First-principles data

Calculations on Ag₃Sc in No. 221 with r²SCAN yield a mean atomic volume of 18.6 Å³ per atom.
Calculations on arsenic trichloride (AsCl₃) in No. 62 with r2SCAN+D4 yield a net spin moment of 0.00 μB/atom.
With r2SCAN+U, we obtain for CrCa₂O₄ in No. 62 (remark: the magnetic order is undecided) a maximum on-site magnetic moment of 1.51 Bohr magnetons, a saturation magnetic polarisation Js of 0.00 T and an energy by which FM order is favored over the best competing order of -0.4 meV per magnetic atom.
Calculations on delta-magnesium borohydride with r²SCAN yield a net spin moment of 0.00 μB/atom.
Calculations on Al₂InAu₂ in No. 194 with r²SCAN yield a density of 9.45 g/cm^3, an E_hull (compound itself excluded from the hull) of 14 meV per atom, a cohesion energy of 3.67 eV per atom and a total DOS at the Fermi energy of 0.37 per eV per atom.
Calculations on NiCeAs₂ in No. 129 with r²SCAN yield a density of 7.49 g/cm^3, an E_hull (compound itself excluded from the hull) of 45 meV per atom, a cohesion energy of 4.57 eV per atom and a total DOS at the Fermi energy of 1.12 per eV per atom.
With r²SCAN, we obtain for CuErS₂ in No. 62 a density of 6.07 g/cm^3 and an E_hull (compound itself excluded from the hull) of -13 meV per atom. In experiments on CuErS2 (orthorhombic CuErS2 type, P212121), the density is 6 g/cm³ (X-ray density).
With r2SCAN+U, we obtain for PdNiRb₂F₆ in No. 51 a net spin moment of 0.00 μB/atom.
With HSE06, we obtain for CdBiS₂Cl in No. 62 a calculated minimum vertical gap between the valence and conduction bands of 2.83 eV.
With r²SCAN, we obtain for NaKCsSb in No. 216 a net spin moment of 0.00 μB/atom.
Calculations on tetragonal bismuth oxychloride with HSE06+D3 yield a calculated energy band gap of 3.61 eV. In the lab, BiOCl (P4/nmm) shows a band gap of 3.2 eV (approximate value).
Calculations on Mn₂Li₁₁Cl₁₅ in No. 71 with r2SCAN+U+rVV10 yield a density of 2.35 g/cm^3.
Calculations on Th4Sb3 in I-43d with r2SCAN+rVV10 yield a density of 10.06 g/cm^3, an E_hull (compound itself excluded from the hull) of 56 meV per atom, a cohesion energy of 5.72 eV per atom and a total DOS at the Fermi energy of 0.84 per eV per atom.
Calculations on claudetite II (arsenic trioxide) in No. 14 with r2SCAN+D4 yield a density of 4.05 g/cm^3 and an E_hull (compound itself excluded from the hull) of 5 meV per atom. In the lab, As2O3 (P21/c) shows a density of 4020 kg/m³ (monoclinic (claudetite II)).
With r²SCAN, we obtain for Ir₂CoFe in No. 10 a maximum on-site magnetic moment of 3.13 Bohr magnetons, a saturation magnetic polarisation Js of 0.00 T, an absolute value of the spin polarization at EF of 0.0 % and an energy by which FM order is favored over the best competing order of -60 meV per magnetic atom.
With r²SCAN, we obtain for CuCsO in No. 123 a density of 4.96 g/cm^3 and a cohesion energy of 3.42 eV per atom.